crystal	space group	case	method	remark	result
Zr2V3Ir	R-3m	Mn substituting for V, 1 in 12	r²SCAN	-	energy of substitution 0.44 eV
Ba2RuAlO6	Fm-3m	-	HSE	not the ground state	ΔH_f -2.33 eV atom⁻¹
Ta3CSe3	-	neutral V_C in a sheet, 28-atom cell, μ_i = μ_i(pure element)	r²SCAN	-	formation energy 2.31 eV
cubic YScZnIn	F-43m	-	GGA-PBEsol	-	bulk modulus K 72 GPa
hexagonal Zr3RhGa5	P-62m	-	PET-OMat-S (machine-learned potential)	-	bulk modulus K 118 GPa
orthorhombic PtSi2	Pnnm	-	HSE12+SOC	-	mean density of states in a window of roughly ±0.2 eV centred on E_F 0.236 states/eV per atom
TiNb2Mo3	P4/mmm	(110) surface, 6.7 Å film	HSE03	-	computed band gap 0.00 eV
triclinic RbSbS2(001) slab	P-1	film 11.5 angstroms in thickness	HSE	-	IP 5.13 eV
tetragonal YSc2ZrSb2	I4mm	neutral V_Sb (next to 4 Sc, 4 Y and 1 Zr), 30-atom supercell	r²SCAN	-	average outward movement of the atoms coordinating the defect site -0.030 angstrom; largest displacement of a host atom 0.085 angstrom
Ag3BiTe4	C2/m	S substituting for Te (next to 4 Ag and 2 Bi), 1 in 12	MACE-MPA-0 (machine-learned potential)	-	energy of substitution 0.09 eV
AuAl8	I4/mmm	(001) surface, 8.0 Å film	HSE03	-	mean density of states in a window of roughly ±0.2 eV centred on E_F 0.399 states/eV per atom
tetragonal Hf2Ni9As	P4/mmm	Mo_Hf, 1 out of 8	N12	doubtful: it includes the strain energy of another functional's geometry	energy of substitution 2.41 eV
CsVS2O8	P-3	-	HSE	doubtful	computed maximum bandgap in the neighbourhood of the Fermi energy 3.220 eV
Al3Ga3N2P3As	Cm	-	GGA-PBEsol	-	mixing energy relative to Ga6N2P3As and Al6N2P3As in the Cm structure 9.071 meV per atom
rhombohedral SrB2MnO6	R-3	neutral V_Sr, 40-atom cell, μ_i = μ_i(pure element)	HSE	doubtful: it includes the strain energy of another functional's geometry	formation energy 12.20 eV
monoclinic Ba2ZnPAs	P21/m	-	r²SCAN	-	mean atomic volume 31.6 Å^3/atom
tetragonal silicon disulfide	-	vanadium-on-Si substitution, 1 out of 8	LDA+U	-	total spin moment per cell 1 Bohr magnetons; largest atomic spin magnetic moment 1.098 Bohr magnetons
rhombohedral Li4SrBi2	R-3m	neutral V_Li (6-fold site), 49-atom cell, μ_i = μ_i(pure element)	PET-OMat-S (machine-learned potential)	-	formation energy 0.97 eV
ScPd12Sn3	P4/mmm	neutral Sn vacancy (site 1 of 2), 32-atom cell, from the pure elements	GGA-PBEsol	-	formation energy 3.88 eV
triclinic Zn4InGaMg2	P-1	-	HISS	-	mean density of states in a window of roughly ±0.4 eV centred on E_F 0.277 states/eV per atom; mixing energy relative to Zn2GaMg and Zn2InMg in the C2/m structure 6.463 meV per atom
tetragonal SrRuSb2	P4/nmm	-	r2SCAN+D3(BJ)-ATM	-	computed band gap 0.00 eV
cubic NaAg3S2	Fd-3m	Ni_Ag, 1 out of 12	AK13	-	total spin moment per cell 1 Bohr magnetons; largest atomic spin magnetic moment 0.922 Bohr magnetons
tetragonal Pd7SnP2Te2	I4/mmm	S_P, 25% S-doped	GGA-PBEsol	-	mean density of states in a window of roughly ±0.4 eV centred on E_F 0.421 states/eV per atom
CdZn2S2Te	P3m1	-	GGA-PBEsol	-	lowest zone-centre optic mode frequency (negative when imaginary) 42.53 cm-1
MgZn2N2	P-3m1	(10-11) surface, 10.2 Å film	r²SCAN	-	IP 3.78 eV
hexagonal Ir5Co(10-10) slab	P-62m	film 16.1 angstroms in thickness	PBEsol+DMFT	not the ground state	maximum PM-phase persistent d-shell moment 0.593 Bohr magnetons; largest instantaneous d-shell magnetic moment 1.590 Bohr magnetons; effective mass enhancement 1.225
BaAgZn2	R3m	-	r2SCAN+SOC	-	mean density of states in a window of roughly ±0.4 eV centred on E_F 0.560 states/eV per atom
tetragonal Ga5As3Sb2(100) slab	I-4m2	film 4.1 angstroms in thickness	HSE	-	mean nearest-neighbour distance 2.453 angstrom; vertical distance between the film's topmost and bottommost nuclei 3.238 angstrom; minimum nearest-neighbour distance 2.393 angstrom
monoclinic Sn6S5	C2/m	-	r²SCAN	-	computed band gap 0.00 eV
hexagonal Sc10Ga3Bi3	P-62m	neutral Bi_i, 32-atom cell, μ_i = μ_i(pure element)	PET-OMAD-S (machine-learned potential)	-	formation energy -0.69 eV
tetragonal Y5P4S	I4/m	-	SevenNet-0 (machine-learned potential)	-	bulk modulus K 89 GPa
orthorhombic KAu3Sn3(010) slab	Pmmn	film 11.5 angstroms in thickness	GGA-PBEsol	-	mean density of states in a window of roughly ±0.2 eV centred on E_F 0.376 states/eV per atom